Simulation summary

compound; space group; method; bulk modulus B0 [GPa]
Sc2Zr2SeS5; Pm; DFT-PBEsol; 46